Simulation summary

Task: estimate the DFT (r2SCAN) result for LiLaMg<sub>2</sub> (112) (space group P4<sub>2</sub>/mmc, tetragonal).
Answer: work function 3.22 eV